Crystal  Case  Theory  Remark  Result
free pair of neutral titanium and antimony atoms  lowest electronic state found, relative to the separated-atom limit  scalar-relativistic CCSD(T)  not checked against measurements  interaction energy (0.7 Å apart) 612.8 eV; interaction energy (0.8 Å apart) 381.5 eV; interaction energy (0.9 Å apart) 250.4 eV; interaction energy (1 Å apart) 168.6 eV; interaction energy (1.1 Å apart) 113.8 eV; interaction energy (1.2 Å apart) 75.97 eV
layered hexagonal AlN co-doped with 4.17 cat% Zn and 2.08 cat% Ta, held flat  relaxed lattice parameters and positions (zero stress), one Al45Zn2TaN48 SQS, no configurational averaging  r2SCAN+rVV10  not checked against measurements  lattice constant a 3.301 Å; lattice constant c 4.173 Å